Calculated properties

Sc₈PdGa₂ (C2/m, monoclinic)
functional: r2SCAN
electrons per atom (filled shells, Ga 4p): 2.9
band centre from the Fermi level (filled shells, Ga 4p): -1.99 eV